DFT results

According to r2SCAN meta-GGA, tetragonal Cs2Ca4SiAs2 in I4/mmm has a shear elastic modulus of 15 GPa and a modulus of elasticity of 38 GPa. At the G0W0 from r²SCAN (with r²SCAN's spin-orbit coupling added) level, monoclinic ordered Ta0.5Nb0.5O2 in P21 shows a calculated smallest direct gap from G0W0 with spin-orbit coupling of 1.06 eV and a calculated ΔE_g (direct minus fundamental, SOC-corrected G0W0) of 0.00 eV. At the r²SCAN+rVV10 level, BiRuO3(SeO4) in P-3 shows a max. atomic moment of 1.32 Bohr magnetons, a saturation magnetisation μ_0M_s of 0.00 T and an energy change from FM to the most stable non-FM ordering of -258 meV per magnetic atom. At the HSE06 hybrid DFT level, tetragonal tritin tetroxide in P42/mbc shows an average volume per atom of 16.8 Å³ per atom.